- intermediate of the gas-phase ligand exchange Ni(CH2CHCH2)Cp + Al(CH3)3 → Ni(CH2CHCH2)(CH3) + Al(CH3)2Cp, singlet state, old and new bonds both present: PW6B95-D3(BJ)//ωB97X-D3(BJ) (remark: not checked against measurements) enthalpy at 298 K relative to the separated reactants -17.4 kJ/mol
- intermediate formed when ZrF4 undergoes gas-phase ligand exchange with AlCl3 to yield ZrClF3 and AlCl2F, singlet state, old and new bonds both present: PW6B95-D3(BJ)//ωB97X-D3(BJ) (remark: not checked against measurements) enthalpy at 298 K relative to the separated reactants -127.5 kJ/mol
- reactant complex of the gas-phase reaction Mo(N(CH3)2)4 + SiH3OH → Mo(N(CH3)2)3(OSiH3) + HN(CH3)2, singlet; second reactant: a molecular model of a lone silanol, in its smallest model; surface modeled: silica: PW6B95-D3(BJ)//ωB97X-D3(BJ) (remark: not checked against measurements) enthalpy at 298 K relative to the separated reactants -26.1 kJ/mol
- the product complex of the gas-phase ligand exchange Zn(CH3)2 + BH3 → ZnH(CH3) + BH2CH3, singlet: PBE0-D3(BJ)//ωB97X-D3(BJ) (remark: not checked against measurements) enthalpy at 298 K relative to the separated reactants -147.3 kJ/mol
- product complex (PC) for the ligand exchange Al(CH3)2Cl(g) + Si2H6(g) → AlH(CH3)2(g) + SiH3SiH2Cl(g), S = 0: ωB97M-V//ωB97X-D3(BJ) (remark: not checked against measurements) enthalpy at 298 K relative to the separated reactants 48.5 kJ/mol
- reactant complex (RC) of the oxidative addition PtCl2(CO)(g) + N2H4(g) → Pt(NH2)2Cl2(CO)(g), S = 0: PBE0-D3(BJ)//ωB97X-D3(BJ) (remark: not checked against measurements) enthalpy at 298 K relative to the separated reactants -211.8 kJ/mol
- the reactant complex of the gas-phase ligand exchange TaI5 + SiH3N(CH3)2 → Ta(N(CH3)2)I4 + SiH3I, singlet: r2SCAN-D4//ωB97X-D3(BJ) (remark: not checked against measurements) enthalpy at 298 K relative to the separated reactants -33.7 kJ/mol
- reactant complex of the gas-phase abstraction Ir(MeCp)(cod) + OH → Ir(cyclo[CH2CH2CHCHCH2CHCHCH])(MeCp) + H2O, doublet; cod: 1,5-cyclooctadiene: ωB97M-V//ωB97X-D3(BJ) (remark: not checked against measurements) enthalpy at 298 K relative to the separated reactants -56.8 kJ/mol